Simulation summary

Task: estimate the r²SCAN on r²SCAN+rVV10 geometries result for the reaction Si-N + HF → Si-F + H-N of one molecule with one Si-N bond in Si46N32C26H28 model of a-SiCN:H at 21 at% H (at one 1.79 Å bond picked for a low product, with the attacked Si bonded to 1 H and 3 N, and the leaving N to 3 Si at angles of 89° and 120° to the bond) (remark: the same calculation in r2SCAN+rVV10 missed its lab check on reaction energies; the glass is a bond-switching model; this glass's gap and easiest reactions may be those of defects).
Answer: product-state energy with the free molecule plus empty glass as the zero of energy (negative = more stable) -2.04 eV

Task: estimate the r²SCAN+rVV10//rev-vdW-DF2 result for Al(CH3)* + H* → Al* + CH4* on the Cu(111) surface (remark: this method puts whole depositions too far uphill).
Answer: reaction energy for separately adsorbed reactants and products 0.66 eV

Q: What does optB88-vdW//rev-vdW-DF2 give for the reaction Ru(dmbd)* → Ru(CH3C(CH)C(CH2)CH3)* + H* on Ru(10-15) (dmbd: 2,3-dimethylbutadiene) (remark: this method puts whole depositions too far uphill)?
A: The reaction energy for separately adsorbed reactants and products is -0.11 eV.

Q: What does r²SCAN+rVV10 give for the etch step (*Si)2(*SiCl)Si• + CCl4(g) → (*Si)2(*SiCl)SiCl + CCl3(g) (the dangling bond taking Cl from CCl4) on Si(100)-(2×1), with one Cl on each dimer atom (1.18 nm² cell) (remark: not checked against measurements)?
A: The net energy change from isolated reactants to isolated products is -1.40 eV, the E(adsorbed products) − E(separated reactants) is -1.65 eV and the desorption energy E_des of the volatile product is 0.25 eV.

Task: estimate the rev-vdW-DF2 result for the elementary step CCHCHCHC* + * → CCHCHCC* + H* on Mo(110) (remark: not checked against measurements).
Answer: reaction energy for separately adsorbed reactants and products -0.39 eV

Q: What does HSE06-D3(BJ)//r²SCAN+rVV10 give for the reaction O-H* + Ru(PhEt)(Et-chd) → O-Ru(Et-chd)(PhEt·H)* (Ru(PhEt)(Et-chd) = (1-ethyl-1,4-cyclohexadiene)(ethylbenzene)ruthenium) on amorphous SiO2 with 4.1 OH/nm² (1.45 nm² cell) (remark: not checked against measurements; one patch of a glass that a learned potential made; the slab has a lower form)?
A: The energy of the adsorbed products relative to the separated reactants is -0.90 eV.

Q: What does HSE06-D3(BJ)//r²SCAN+rVV10 give for the reaction [C2H3O2]* + Mo(MeCp)(CO)2(NO) → [C2H3O2]Mo(MeCp)(CO)(NO)* + CO (Mo(MeCp)(CO)2(NO) = dicarbonyl(methylcyclopentadienyl)(nitrosyl)molybdenum) at a full inhibitor layer of acetic acid (bound by AcOH + OH* → C2H3O2* + H2O; 5.4 per nm²), less one molecule per cell, on amorphous Al2O3 with 7.2 OH/nm² (1.11 nm² cell) (remark: not checked against measurements; one patch of a glass that a learned potential made; the reference layer relaxed to a lower form; the slab has a lower form)?
A: The energy of the adsorbed products relative to the separated reactants is 0.37 eV and the E(separated products) − E(separated reactants) is 0.58 eV.

Q: What does RPBE//r²SCAN+rVV10 give for the reaction H* + H* → H2(g) (recombinative desorption) at two neighbouring top atoms (C-H and C-H) on H-covered diamond(111) (0.88 nm² cell) (remark: not checked against measurements; a structure isn't fully relaxed)?
A: The reaction energy (to the adsorbed products, before desorption) is 3.90 eV and the desorption energy of the gaseous byproduct is -0.04 eV.

Q: What does rev-vdW-DF2//r²SCAN+rVV10 give for the reaction CH3* + H* → CH4(g) (recombinative desorption) at two bonded surface atoms (Al-CH3 and N-H) on otherwise uncovered (10-10) surface of GaN (1.32 nm² cell) (remark: not checked against measurements)?
A: The ΔE_rxn (separated products) is 1.43 eV.

Q: What does RPBE//rev-vdW-DF2 give for the surface reaction CH2OH_ads → HCHO_ads + H_ads on RhAl(110), Al/Rh termination (remark: not checked against measurements)?
A: The reaction energy for separately adsorbed reactants and products is -0.21 eV.

Task: estimate the RPBE//rev-vdW-DF2 result for the reaction C2* → 2 C* on Si-terminated TiSi(210) (axes b < c < a) (remark: not checked against measurements; the surface itself rearranges).
Answer: reaction energy for separately adsorbed reactants and products 1.04 eV

Q: What does rev-vdW-DF2 give for the reaction CN* → C* + N* on Si-terminated C49-TiSi2(021) (axes a < c < b) (remark: not checked against measurements)?
A: The reaction energy for separately adsorbed reactants and products is -1.27 eV.

Task: estimate the optB88-vdW//r²SCAN+rVV10 result for the reaction O-H* + Ru(EtCp)2 → O-Ru(EtCp)* + EtCpH (Ru(EtCp)2 = bis(ethylcyclopentadienyl)ruthenium) at a full inhibitor layer of butanethiol (bound by BuSH + OH* → C4H9S* + H2O; 3.1 per nm²), less one molecule per cell, on amorphous Ta2O5 with 4.7 OH per nm² (1.27 nm² cell) (remark: not checked against measurements; one patch of a glass that a learned potential made; the slab has a lower form).
Answer: energy of the adsorbed products relative to the separated reactants -0.62 eV and E(separated products) − E(separated reactants) 0.72 eV

Q: What does rev-vdW-DF2//r²SCAN+rVV10 give for the reaction MoO2Cl2 → MoO2Cl* + Cl* at a full inhibitor layer of CF3COOH (bound by CF3COOH → C2O2F3* + ½ H2; 5.6 per nm²) on clean TiN (100) facet (1.78 nm² cell) (remark: not checked against measurements)?
A: The energy of the adsorbed products relative to the separated reactants is 2.86 eV.

Q: What does rev-vdW-DF2 give for the reaction HCN* → CH* + N* on Hf/N-terminated HfN(100) (remark: not checked against measurements; the program warned about an electronic state)?
A: The reaction energy for separately adsorbed reactants and products is 1.92 eV.

Task: estimate the rev-vdW-DF2 result for the reaction Ir(cyclo[CCHCHCHCH])* → Ir* + cyclo[CCHCHCHCH]* on Si-terminated IrSi(011) (axes b < a < c) (remark: this method puts whole depositions too far uphill).
Answer: reaction energy for separately adsorbed reactants and products 1.16 eV

Task: estimate the optB88-vdW//rev-vdW-DF2 result for the reaction Ni(CH3C(O)CC(CH3)O)(acac)* → Ni(acac)* + CH3C(O)CC(CH3)O* on Al/Ni-terminated NiAl(110) (acac: acetylacetonate) (remark: this method puts whole depositions too far uphill).
Answer: reaction energy for separately adsorbed reactants and products 0.18 eV

Q: What does rev-vdW-DF2 give for the dissociation of adsorbed SiFCH3 into adsorbed SiCH3 and F on the Ni/Si-terminated NiSi(111) surface (remark: not checked against measurements)?
A: The reaction energy for separately adsorbed reactants and products is -0.84 eV.

Q: What does rev-vdW-DF2//r²SCAN+rVV10 give for the reaction MoOCl4 → MoOCl3* + Cl* at a full inhibitor layer of trimethoxy(propyl)silane (bound by Si(nPr)(OMe)3 → SiC5H13O2* + CH2O* + ½ H2; 2.0 per nm²) on bare tungsten(110) (1.48 nm² cell) (remark: not checked against measurements; a product has no bond to the surface, and might desorb; the inhibitors move aside, over an unknown barrier)?
A: The energy of the adsorbed products relative to the separated reactants is -2.44 eV.

Q: What does rev-vdW-DF2 give for H* + Ti(C2H5)Cl3* → C2H6* + TiCl3* on Al-terminated Al3Ti(110) (remark: this method puts whole depositions too far uphill)?
A: The reaction energy for separately adsorbed reactants and products is -0.17 eV.

Q: What does optB88-vdW//r²SCAN+rVV10 give for the reaction Ru(C6H6)(chd) → Ru(C6H6)* + chd (Ru(C6H6)(chd) = (benzene)(1,3-cyclohexadiene)ruthenium) on AlN(0001) with 3/4 ML NH2 and 1/4 ML NH3 on the top-layer Al atoms (1.00 nm² cell) (remark: not checked against measurements; the polar slab has an unscreened field)?
A: The energy of the adsorbed products relative to the separated reactants is 1.42 eV, the E(separated products) − E(separated reactants) is 2.22 eV and the desorption energy E_des of the gas-phase product is 0.80 eV.

Task: estimate the optB88-vdW//rev-vdW-DF2 result for the reaction SiHBr* → SiBr* + H* on Si-terminated Mo3Si(110) (remark: not checked against measurements).
Answer: reaction energy for separately adsorbed reactants and products 0.25 eV

Q: What does r²SCAN+rVV10 give for the reaction OH* + toluidine → C7H8N* + H2O (toluidine = p-toluidine) on amorphous HfO2 with 6.7 OH/nm² (1.19 nm² cell) (remark: not checked against measurements; one patch of a glass that a learned potential made)?
A: The energy of the adsorbed products relative to the separated reactants is -0.44 eV, the E(separated products) − E(separated reactants) is 0.52 eV, the reaction energy from the separated reactants to the separated products, with the surface annealed is 0.21 eV and the desorption energy E_des of the gas-phase product is 0.96 eV.

Task: estimate the RPBE//rev-vdW-DF2 result for SiH4* dissociation into SiH3* and H* on the Si-terminated (112) surface of tetragonal MoSi2 with 7.3 preadsorbed O atoms per nm² (1.24 nm² cell) (remark: not checked against measurements; the surface itself rearranges; the layer rearranges into a lower form than its reference; the layer has a lower arrangement that the search missed; may include a further rebuilding of the surface).
Answer: reaction energy for separately adsorbed reactants and products -1.19 eV